First-principles data

Task: estimate the PBEsol, with HSE06's band energies result for zinc-blende boron arsenide (carriers: both).
Answer: ambipolar mobility 1920 cm²/(V s)